{"formula": "thortveitite-type indium disilicate", "case": "(110) surface", "xc": "r2SCAN", "E_surf [J/m^2]": 1.00}